First-principles data

Q: What does DFT (r2SCAN) give for Na2GeO3 (Cmc21)?
A: The r2SCAN electronic dielectric constant is 2.58.